DFT results

| crystal | space group | system | method | remark | result |
|---|---|---|---|---|---|
| V2FeIr9 | P4/mmm | neutral Vac_Ir defect (site 1 of 4), 48 atoms/cell | PBEsol+DMFT | not the ground state | largest local d moment surviving at long times in the paramagnet 2.122 μ_B; maximum instantaneous local moment of a d shell 2.559 μ_B |
| ScZr8 (001) surface | I4/mmm | 8.8 Å thick | MACE-MPA-0 (machine-learned potential) | - | surface formation energy 1.32 J/m^2 |
| GaAl5N3P3 | P3m1 | Hg substituting for Ga, 1 in 4 | DFT (LDA) | - | calculated E_gap (HOMO-LUMO) 0.000 eV |
| RuCo3NiAg3 | P1 | - | PET-OMat-S (machine-learned potential) | - | E_form 0.32 eV per atom |